Simulation summary

- AgCuH2O2 (P-4m2): DFT (PBE) volume 10.4 Å³/atom